- ordered Cs<sub>0.5</sub>Rb<sub>0.5</sub>ZnBr<sub>3</sub> (P-6m2, no. 187): MS2 (remark: doubtful: it includes the strain energy of another functional's geometry) ΔE<sub>mix</sub> vs. P63/mmc CsZnBr<sub>3</sub> and P63/mmc RbZnBr<sub>3</sub> 1.111 meV/atom